According to SevenNet-0 (machine-learned potential), CaAlAsO (#186) has a bulk modulus of 55 GPa. At the r²SCAN level, MgHgO2 (R-3m) (+2.4% uniaxial strain along [0001]) shows a volume of 13.5 Å³/atom. At the SevenNet-l3i5 (machine-learned potential) level, RbAuO2 (#63) shows a highest zone-centre vibration of the computed cell of 571.6 cm⁻¹. At the r²SCAN level, MgAg2SiTe4 (#121) shows a volume of 31.3 Å³/atom.